Compound; Symmetry; Case; experiment; Method; Remark; Result
Mg3CdZn2O6; P3m1; neutral Mg vacancy (site 2 of 3), 36-atom cell; -; WC; -; "total spin moment per cell 1.999 Bohr magnetons; largest local spin magnetic moment μ_spin 0.268 Bohr magnetons"
Sc₄InN₅; R3̄m, #166; -; -; PBEsol; -; "calculated maximum gap around the Fermi energy 0.404 eV; calculated energy gap between occupied and unoccupied states 0.404 eV"
Sc₂In₂AlN₅ (010); Imm2, #44; 9.1 Å film; -; PBE; -; "mean NN distance 2.179 Å; film thickness t from the outermost nuclear positions 7.001 Å; shortest interatomic distance 2.028 Å"
NbSe₂; P6₃/mmc, #194; atomically thin sheet, 2 layers; -; vdW-DF-cx; -; average DOS within approximately ±0.2 eV of the Fermi level 0.894 states/eV per atom
WMoS₂Te₂; Cm, #8; -; -; r²SCAN+D3(BJ); -; "length of lattice vector a 14.00 Å; lattice constant b 3.361 Å; lattice parameter c 5.777 Å; mass density 7.472 g/cm3; mean NN distance 2.502 Å; interaxial angle β in the conventional cell 101.5 deg"
Sb2SeTe2; R3m; -; -; PBE+D3(BJ); -; "length of lattice vector a 4.193 Å; lattice parameter c 29.10 Å; mass density 6.496 g/cm3; mean NN distance 2.953 Å; average spacing between adjacent layers 9.699 Å"
beta-GaS; P63/mmc; sheet, 4 layers; GaS (P63/mmc): ionisation energy 6.5 eV; PBE+D3(BJ); -; ionization potential (IP) 5.70 eV
Ga₂SeS; R3m, #160; atomically thin sheet, 3 layers; -; PBEsol+D3(BJ); -; calculated Eg^dir 1.301 eV
RhCo; P-6m2; (11-20) surface, 6.5 Å film; -; PBEsol; -; "mean NN distance 2.446 Å; film thickness t from the outermost nuclear positions 5.179 Å; shortest interatomic distance 2.365 Å"
BiSbSe₂Te; R3m, #160; atomically thin sheet, 3 layers; -; r²SCAN+D3(BJ); -; "mean NN distance 2.899 Å; geometric thickness (center to center of the outermost atoms) 27.00 Å; average spacing between adjacent layers 9.902 Å"
AlInO₃; R3c, #161; neutral O self-interstitial (Oᵢ), 40-atom cell, from the pure elements; -; PBE+D3(BJ); doubtful: it includes the strain energy of another functional's geometry; defect formation enthalpy ΔHf 2.36 eV
MgPb₄SnS₆ (110); P2/m, #10; 7.2 Å film; -; PBE; -; γ_surf 0.28 J/m2